| crystal | case | theory | remark | result |
|---|---|---|---|---|
| pristine copper (111) substrate | C atom (bonded to H, 2 C and Ru; one of 2 alike) of intact adsorbed tricarbonyl(1,3-cyclohexadiene)ruthenium, adsorption density 1.14 nm⁻² | RPBE ΔSCF on r2SCAN+rVV10 geometries | not checked against measurements; partly dissociated, with a bond stretched by over 18%; at best metastable, as a reacted form is lower | core-level C 1s binding-energy shift (relative to C bonded to H, 2 C and Ru in gaseous Ru(chd)(CO)3, a mean over 2 such atoms, after adding the adsorbate-free surface's work function) -1.58 eV |
| near-interface H_i at the GaN(0001)/HfO2 interface | 1.1 Å into the amorphous HfO2 from interface 1, the Ga face, (0001), of GaN against HfO2, bonded to 1 O at charge +1, bonded to 1 Ga + 1 Hf at charge -1 | r²SCAN | one site in one model; one charge is only metastable; the H stays a proton, with its electrons on the stack's own atoms; the same calculation in HSE06 missed its lab check | (+1/0) charge transition level above the VBM of GaN 4.65 eV |
| amorphous 4:1:1 indium-gallium-zinc oxide | O atom (neighbours In at 2.13 Å (which has 6 O), In at 2.27 Å (6 O), In at 2.28 Å (6 O), In at 2.35 Å (6 O)), sample 5, generated by quenching, no defect introduced, smeared by 1 eV, energy axis anchored to the peak position measured for ZnO | r2SCAN with half a core hole | not checked against measurements; a learned potential made the glass | peak absorption cross section at the oxygen K edge (1st peak out of 2) 1.34 Mb; O K-edge XAS peak cross-section (peak 2 of 2) 0.85 Mb |
| amorphous 1:3:2 indium-gallium-zinc oxide | Ga atom (neighbours O at 1.78, 1.83, 1.84 and 1.96 Å; nearest metal Ga at 2.79 Å; 3.25 Å from the defect) at an O vacancy (charge +2; the missing O was bonded to 3 Ga; nearest metals Ga at 1.9 Å, Ga at 2.1 Å, Ga at 2.4 Å, Ga at 3.3 Å and Ga at 3.3 Å) | HSE06 ΔSCF on r2SCAN geometries | not checked against measurements; a learned potential made the glass; includes a lasting rearrangement of the glass; without the cell's charged background, about 0.2 eV higher per unit of positive charge | XPS chemical shift ΔE_b of the Ga 2p level relative to its mean in the defect-free film 0.66 eV |
| PtH2F4 + SiH4 → PtH3F3 + SiH3F (gas-phase ligand exchange) | - | ωB97M-V//ωB97X-D3(BJ) | not checked against measurements; a species has a lower, rearranged form; strong spin-orbit coupling is left out | Δ_rH(298 K) 134.7 kJ mol⁻¹; Gibbs free energy of reaction at 100 °C and 1 bar 125.0 kJ mol⁻¹; Gibbs free energy of reaction at 200 °C and 1 bar 122.5 kJ mol⁻¹; Gibbs free energy of reaction at 300 °C and 1 bar 120.1 kJ mol⁻¹; Gibbs free energy of reaction at 400 °C and 1 bar 117.6 kJ mol⁻¹ |
| amorphous In-Ga-Zn oxide (In:Ga:Zn = 10:1:1) | In atom (bonded to 5 O; to 6 O without the defect; 2.86 Å from the defect) at an O vacancy (charge 0; the missing O was bonded to 3 In and 1 Ga; nearest metals Ga at 1.7 Å, In at 1.9 Å, In at 2.4 Å, In at 2.9 Å and In at 3.5 Å) | r²SCAN | such values missed their lab check, which had only other elements; a learned potential made the glass | ¹¹⁵In quadrupolar coupling constant C_Q 279 MHz; asymmetry parameter η of the electric field gradient tensor 0.23 |
| bare amorphous Al2O3 | C atom (bonded to 2 H, C and Zn) of intact adsorbed ZnEt2, coverage 0.90 per nm² | PBEsol ΔSCF on r2SCAN+rVV10 geometries | not checked against measurements; one small patch, and a learned potential made the glass; at best metastable, as a reacted form is lower; a bond of the surface opens | core-level C 1s binding-energy shift relative to C bonded to 2 H, C and Zn in gaseous ZnEt2 -0.52 eV |
| bare CoSi2(111), ending in a Si-Co-Si trilayer | ordered monolayer of the thiol C18H38S (R-SH → RS* + ½ H2, R = octadecyl), molecular coverage 4.1 nm⁻², 2 per periodic cell | optB88-vdW on rev-vdW-DF2 geometries | not checked against measurements; noisy by about 0.05 eV | work function of the surface without the monolayer 5.32 eV |